Simulation summary

We ran DFT (r2SCAN) on Ga2BaSi2 [Cmcm] and found that its average Ba Bader charge is 1.29 e, its average Ga Bader charge is -0.09 e and its average Si Bader charge is -0.56 e.